Compound; Case; Theory; Remark; Desorption energy [eV]
otherwise adsorbate-free AlSb(110) surface; reaction H* → H(g) (desorption of a radical) at a surface Al atom, next to an unterminated Sb atom, 1.61 nm² supercell; RPBE//r2SCAN+rVV10; not checked against measurements; 1.77
H-terminated InN(0001̄) apart from the reaction site; reaction C2H5* → C2H5(g) (desorption of a radical) at a surface N atom, 3/4 ML H, with an H-terminated N neighbour, 1.30 nm² supercell; HSE06-D3(BJ)//r2SCAN+rVV10; not checked against measurements; 3.84